Simulation summary

Q: What does HSE06 give for Fe at the P position in enargite-type Cu₃PS₄ (1 of 4 replaced) (remark: doubtful: it includes the strain energy of another functional's geometry)?
A: The ΔE_sub is 1.14 eV.

Task: estimate the LDA result for CaThBr6 [Pmma].
Answer: effective mass of electrons 3.16 m_e

Q: What does HSE06@PBE give for the NaCl(001) surface (film thickness 8.4 Å)?
A: The ionization potential is 7.74 eV.
In experiments on NaCl (Fm-3m), the ionisation energy is 9 eV.

Q: What does PBEsol give for ordered CuGaSe₀.₅Te₁.₅ [C2]?
A: The calculated largest energy gap near the Fermi level is 0.256 eV and the calculated E_LUMO − E_HOMO is 0.256 eV.

Q: What does HSE06 give for the RhRu(10-10) surface [P-3m1] (film thickness 9.3 Å)?
A: The electron work function is 4.86 eV.

Q: What does r²SCAN+SOC give for the Sn₂Rh₂Sr(100) surface [P4/nmm] (film thickness 6.8 Å) (remark: doubtful: it includes the strain energy of another functional's geometry)?
A: The specific surface energy is 1.02 J m-2.

Task: estimate the PBEsol result for ordered Ba₂SrAl₀.₅Ga₀.₅O [I4/mmm].
Answer: formation enthalpy -1.18 eV atom⁻¹

Q: What does HSE06 give for a (110)-cut slab of AlRu₄Ta₂Ti (t ≈ 9 Å, outermost Al atoms replaced with Ag)?
A: The calculated VBM–CBM gap is 0.00 eV.

Task: estimate the HSE06 result for a neutral Si vacancy in a sheet of SiTe₂ (periodic cell with 24 atoms).
Answer: calculated largest energy gap near the Fermi level 1.900 eV and calculated E_LUMO − E_HOMO 1.900 eV

Task: estimate the PBEsol result for the Al₄Cu₅Ni(010) surface [Cm] (film thickness 4.1 Å).
Answer: electronic density of states near the Fermi level (within about 0.2 eV) 0.493 states/eV per atom

Q: What does r2SCAN give for RuAsS [P2₁]?
A: The volume is 16.3 A^3/atom.

Q: What does EV93 give for a neutral Fe vacancy in weberite FeNiNa₂F₇ (periodic cell with 44 atoms) (remark: not the ground state)?
A: The total spin magnetic moment of the cell is 20 μ_B and the highest spin magnetic moment among all atomic sites is 4.155 μ_B.

Task: estimate the r2SCAN result for SnGeSb₃O₁₀ [C2].
Answer: volume 12.7 A^3/atom

Task: estimate the LDA result for ordered Ta₀.₂₅Nb₀.₇₅Ir₂ [P1] (remark: doubtful: it includes the strain energy of another functional's geometry).
Answer: formation energy referenced to the C2/m phases of TaIr₂ and NbIr₂ 0.314 meV per atom

Q: What does LDA give for the VTi₃C₃(001) surface [Cmcm] (film thickness 10.8 Å) (remark: doubtful: it includes the strain energy of another functional's geometry)?
A: The specific surface energy is 2.08 J m-2.

Q: What does SG4 give for Al at the In position (site 3 of 3) in ordered In₀.₈₇₅Ga₀.₁₂₅As [I-4m2] (1 of 14 replaced)?
A: The ΔE_sub is -0.45 eV.

Task: estimate the PBEsol result for FeMn₃Ca₂C₄ [C2].
Answer: ρ_calc 5.186 g/cm3, mean nearest-neighbour distance 2.041 Å, unit-cell edge length a 5.957 Å, lattice parameter b 9.035 Å, unit cell dimension c 5.108 Å and interaxial angle β in the conventional cell 125.7 degrees

Q: What does HSE06 give for the Mo₄W₈V(10-11) surface [R-3m] (film thickness 3.8 Å) (remark: doubtful: it includes the strain energy of another functional's geometry)?
A: The specific surface energy is 3.74 J m-2.

Task: estimate the r2SCAN result for the Al₃CuY₂(10-10) surface [P6₃/mmc] (film thickness 4.8 Å).
Answer: electronic density of states near the Fermi level (within about 0.2 eV) 0.868 states/eV per atom

Task: estimate the HSE06 result for the ZnCd₂Se₃(010) surface [Imm2] (film thickness 18.9 Å).
Answer: mean nearest-neighbour distance 2.525 Å, film thickness measured between the outermost atomic centers 17.11 Å and closest atom–atom distance 2.439 Å

Q: What does PBEsol give for the IrTi₃(110) surface [Fm-3m] (film thickness 8.8 Å)?
A: The electronic density of states near the Fermi level (within about 0.2 eV) is 1.492 states/eV per atom.

Task: estimate the HSE06 result for P substituting for Si (next to 2 Ge and 2 Si) in GeSi2 [P2/m] (1 in 16).
Answer: calculated largest energy gap near the Fermi level 0.902 eV and calculated E_LUMO − E_HOMO 0.000 eV

Task: estimate the HSEsol result for the AuKSe(010) surface [Cmcm] (film thickness 8.1 Å).
Answer: ionization potential 5.07 eV

Task: estimate the MACE-MPA-0 (machine-learned potential) result for BiY₂Te [R-3m].
Answer: Voigt–Reuss–Hill shear modulus 27.93 GPa, polycrystalline Young's modulus (Hill) 71.46 GPa, C11 91.13 GPa, C12 30.10 GPa, C13 42.92 GPa and C33 71.89 GPa